{"compound": "ditantalum silicide", "space_group": "I4/mcm, no. 140", "system": "free-standing [001] nanowire (d = 0.98 nm), wire stoichiometry Ta16Si8, 24 atoms in the 1D unit cell", "method": "r2SCAN", "remark": "partly reconstructed from the ideal cut; magnetic here, unlike the bulk, perhaps spuriously; functionals differ widely on its moments", "density of states at the Fermi level [states/(eV atom)]": 0.493}